{"formula": "Ba2Au3(10-11)", "sg": "R-3m", "case": "12.2 Å thick film", "xc": "GGA-PBEsol", "D(E) averaged from about 0.2 eV below to about 0.2 eV above EF [states/eV per atom]": 0.585}
{"formula": "Sc3Hf4Zr4(110)", "sg": "Immm", "case": "7.7 Å thick film", "xc": "TASK", "D(E) averaged from about 0.2 eV below to about 0.2 eV above EF [states/eV per atom]": 1.371}
{"formula": "Ti2NbSb", "case": "slab cut parallel to the (110) plane, thickness ≈ 10 Å, indices referred to the ordered cell, Bi substituted for the outermost Sb", "xc": "TM", "D(E) averaged from about 0.2 eV below to about 0.2 eV above EF [states/eV per atom]": 0.908}
{"formula": "MnIr2Ni6(001)", "sg": "P-1", "case": "21.6 Å thick film", "xc": "GGA-PBEsol", "remark": "not the ground state", "D(E) averaged from about 0.2 eV below to about 0.2 eV above EF [states/eV per atom]": 1.634, "spin polarization around the Fermi energy [%]": 3.05, "maximum local spin moment [μ_B]": 2.598}
{"formula": "La2PtGa(010)", "sg": "P2_1/m", "case": "8.6 Å thick film", "xc": "HSE06", "D(E) averaged from about 0.2 eV below to about 0.2 eV above EF [states/eV per atom]": 0.850}
{"formula": "ScAuIn(10-10)", "sg": "P6_3/mmc", "case": "12.4 Å thick film", "xc": "r²SCAN", "D(E) averaged from about 0.2 eV below to about 0.2 eV above EF [states/eV per atom]": 0.586}
{"formula": "ZnSn4", "sg": "Ccce", "xc": "r²SCAN", "remark": "doubtful", "D(E) averaged from about 0.2 eV below to about 0.2 eV above EF [states/eV per atom]": 0.381}
{"formula": "CaY4Rh5(110)", "sg": "P4/mmm", "case": "7.2 Å thick film", "xc": "HSE06", "D(E) averaged from about 0.2 eV below to about 0.2 eV above EF [states/eV per atom]": 0.557}
{"formula": "VW2GeSi5", "sg": "I4mm", "case": "(110) surface, 9.0 Å film", "xc": "GGA-PBEsol", "D(E) averaged from about 0.2 eV below to about 0.2 eV above EF [states/eV per atom]": 0.652}
{"formula": "YZrGe", "sg": "P4/nmm", "case": "(100) surface, 16.5 Å film", "xc": "HSE12s", "D(E) averaged from about 0.2 eV below to about 0.2 eV above EF [states/eV per atom]": 0.739}
{"formula": "ScHfAu4", "sg": "C2/m", "xc": "r²SCAN+SOC", "D(E) averaged from about 0.2 eV below to about 0.2 eV above EF [states/eV per atom]": 0.173}
{"formula": "La2YRhPd2Sn3", "case": "slab cut parallel to the (010) plane, thickness ≈ 13 Å, indexed as {10-10} in the underlying hexagonal cell", "xc": "GGA-PBEsol", "D(E) averaged from about 0.2 eV below to about 0.2 eV above EF [states/eV per atom]": 0.603}
{"formula": "Nb2VC2", "case": "slab cut parallel to the (001) plane, thickness ≈ 11 Å, indices referred to the ordered cell, W substituted for the outermost V", "xc": "MS-B86bl", "D(E) averaged from about 0.2 eV below to about 0.2 eV above EF [states/eV per atom]": 0.611}
{"formula": "Y2Rh2Zn", "sg": "Immm", "case": "(010) surface, 11.6 Å film", "xc": "HSE03", "D(E) averaged from about 0.2 eV below to about 0.2 eV above EF [states/eV per atom]": 0.416}
{"formula": "Hf2Si (dihafnium silicide)", "sg": "I4/mcm", "case": "(100) facet, 6.5 Å thick film", "xc": "HSE06", "D(E) averaged from about 0.2 eV below to about 0.2 eV above EF [states/eV per atom]": 0.474}
{"formula": "Ta2Co2Al(100)", "sg": "P4/mbm", "case": "6.8 Å thick film", "xc": "r²SCAN", "D(E) averaged from about 0.2 eV below to about 0.2 eV above EF [states/eV per atom]": 0.735}
{"formula": "CrB-type vanadium monoboride", "xc": "GGA-PBEsol", "D(E) averaged from about 0.2 eV below to about 0.2 eV above EF [states/eV per atom]": 0.298, "average band velocity magnitude at EF [10⁵ m/s]": 4.051}
{"formula": "CoNi2Cu(100)", "sg": "I4/mmm", "case": "5.2 Å thick film", "xc": "mTASK", "D(E) averaged from about 0.2 eV below to about 0.2 eV above EF [states/eV per atom]": 0.794, "spin polarization around the Fermi energy [%]": -64.85, "maximum local spin moment [μ_B]": 2.224}
{"formula": "WSTe(001)", "sg": "F-43m", "case": "15.2 Å thick film", "xc": "HSE12s", "D(E) averaged from about 0.2 eV below to about 0.2 eV above EF [states/eV per atom]": 0.530}
{"formula": "Ti5Co6Zn(001)", "sg": "Immm", "case": "18.6 Å thick film", "xc": "r²SCAN", "remark": "doubtful", "D(E) averaged from about 0.2 eV below to about 0.2 eV above EF [states/eV per atom]": 0.526, "spin polarization around the Fermi energy [%]": 32.78, "maximum local spin moment [μ_B]": 1.245}
{"formula": "Hf2ZrNbN3(11-20)", "sg": "R3m", "case": "4.8 Å thick film", "xc": "BEEF-vdW", "D(E) averaged from about 0.2 eV below to about 0.2 eV above EF [states/eV per atom]": 0.706}
{"formula": "CrIr5(110)", "sg": "Amm2", "case": "5.7 Å thick film", "xc": "r²SCAN", "remark": "doubtful", "D(E) averaged from about 0.2 eV below to about 0.2 eV above EF [states/eV per atom]": 0.986, "spin polarization around the Fermi energy [%]": -4.30, "maximum local spin moment [μ_B]": 3.059}
{"formula": "MoCoNi2Si5(100)", "sg": "I-4m2", "case": "7.5 Å thick film", "xc": "HISS", "D(E) averaged from about 0.2 eV below to about 0.2 eV above EF [states/eV per atom]": 0.237}
{"formula": "La3RuSn(010)", "sg": "P2_1/m", "case": "10.9 Å thick film", "xc": "HISS", "D(E) averaged from about 0.2 eV below to about 0.2 eV above EF [states/eV per atom]": 0.608}
{"formula": "Mg4ScZn5", "sg": "P4/mmm", "xc": "HSE06", "remark": "doubtful", "D(E) averaged from about 0.2 eV below to about 0.2 eV above EF [states/eV per atom]": 0.304}
{"formula": "SrLaO4", "sg": "Cm", "xc": "BLYP", "D(E) averaged from about 0.2 eV below to about 0.2 eV above EF [states/eV per atom]": 1.191}
{"formula": "Mn2Fe3Al3(010)", "sg": "Immm", "case": "5.9 Å thick film", "xc": "r²SCAN", "D(E) averaged from about 0.2 eV below to about 0.2 eV above EF [states/eV per atom]": 0.880, "spin polarization around the Fermi energy [%]": -25.19, "maximum local spin moment [μ_B]": 2.699}
{"formula": "Mo2Cr(0001)", "sg": "P-3m1", "case": "13.2 Å thick film", "xc": "GGA-PBEsol", "D(E) averaged from about 0.2 eV below to about 0.2 eV above EF [states/eV per atom]": 0.881}
{"formula": "Pt2GaSi", "sg": "P2_1/m", "xc": "LDA", "D(E) averaged from about 0.2 eV below to about 0.2 eV above EF [states/eV per atom]": 0.236}
{"formula": "BaNiGe", "case": "slab cut parallel to the (001) plane, thickness ≈ 8 Å, indices referred to the ordered cell, Sn substituted for the outermost Ge", "xc": "r²SCAN", "D(E) averaged from about 0.2 eV below to about 0.2 eV above EF [states/eV per atom]": 0.845}
{"formula": "Zr4PtGa", "sg": "I422", "case": "(100) surface, 13.3 Å film", "xc": "r²SCAN+SOC", "D(E) averaged from about 0.2 eV below to about 0.2 eV above EF [states/eV per atom]": 1.038}
{"formula": "marcasite-type platinum dibismuthide", "xc": "vdW-DF-cx", "remark": "doubtful", "D(E) averaged from about 0.2 eV below to about 0.2 eV above EF [states/eV per atom]": 0.392}